First-principles data

Within rev-vdW-DF2, dissociation of adsorbed TaHF₄ into TaF₄* and H* on Al-terminated Al₃Ta(110) is found to have a d(Ta–H) at the transition state for the bond being cleaved of 2.48 Å, an absolute value of the transition-state imaginary frequency, frozen slab of 178 1/cm, a Bader charge on the adsorbate in the transition state (net) of -2.33 e and a ZPE correction to E_a,fwd of -0.07 eV.